DFT results

formula & symmetry & system & theory & remark & result \\
\hline
InAl2BN4 & P-42m & +3% biaxial strain in the (001) plane & MS2 & - & strain-induced change in total energy 17.77 meV per atom; mean biaxial stress (tension positive) 9.072 GPa \\
MgAgInGa intermetallic & Cm & - & PBEsol+D3 & doubtful: it includes the strain energy of another functional's geometry & E$_{f}$ -0.14 eV per atom \\
lanthanum silicide LaSi$_{5}$ & Immm & - & DFT-r2SCAN & - & V/N 18.7 A^3/atom \\
hafnium sulfide Hf$_{2}$S & P6$_{3}$/mmc & -1.2% equibiaxial strain in (10$\bar{1}$0) & HSE12s+SOC & doubtful & electronic DOS in a window of about ±0.2 eV centered on the Fermi energy 0.330 states/eV per atom \\
Br1 H1 I1 La1 & R3m & at p = 1 GPa & HSE06+D3 & - & lowest optical phonon frequency at Γ (imaginary shown as negative) 84.37 cm-1 \\
KMg$_{4}$Bi$_{3}$ intermetallic & P4/mmm & - & MGGAC & - & calculated band-gap energy 1.02 eV \\
iron cobalt germanide Fe$_{2}$CoGe & P4/mmm & - & DFT-r2SCAN & - & E$_{f}$ -0.06 eV per atom \\
cesium potassium bismuth oxide CsKBi$_{2}$O$_{4}$ & C2 & - & DFT-r2SCAN & without LO-TO splitting & highest optical phonon frequency at Γ 559 cm-1 \\